When interstitial H near the interface of SiO2 on Si(001) (0.4 Å into the amorphous SiO2 from interface 1, bonded to 1 O at charge +1, bonded to 1 Si at charge -1) is calculated with TASK (remark: one site in one model; the same calculation in HSE06 missed its lab check), the Fermi energy relative to the Si VBM at which charge states +1 and -1 are equally stable is 0.54 eV. We ran TASK on interstitial O near the HfSiO4/Si(001) interface (0.5 Å into the Si from interface 2, the lower (001) face of Si against HfSiO4, bonded to 3 Si at charge +2, bonded to 2 Si at charge -2) (remark: one site in one model; one charge is only metastable; not converged with the cell's size; its depth differs with its charge; the same calculation in HSE06 missed its lab check) and found that its Fermi energy relative to the Si VBM at which charge states +2 and +1 are equally stable is -0.01 eV, its Fermi energy relative to the Si VBM at which charge states +2 and 0 are equally stable is -1.60 eV and its Fermi energy relative to the Si VBM at which charge states +1 and 0 are equally stable is -3.20 eV. We ran r²SCAN on the W_Si point defect near the Si4O5N2/Si(001) interface (1.4 Å into the amorphous Si4O5N2 from interface 2, at a site bonded to 1 N + 3 O) (remark: one site in one model; one charge is only metastable; includes a wider rearrangement of the stack; its rebonding leaves an atom further out short of a bond; the same calculation in HSE06 missed its lab check) and found that its Fermi energy relative to the Si VBM at which charge states -1 and -2 are equally stable is 1.16 eV. We ran HISS on P on Si's site with added H near the interface of Al2O3 on Si(001) (3.2 Å into the Si from interface 1, the upper (001) face of Si against Al2O3) (remark: one site in one model; a metastable level in HSE06; the passivant doesn't stay bonded at the defect; the same calculation in HSE06 missed its lab check) and found that its Fermi energy relative to the Si VBM at which charge states +2 and +1 are equally stable is 0.35 eV and its Fermi energy relative to the Si VBM at which charge states +1 and 0 are equally stable is 0.18 eV.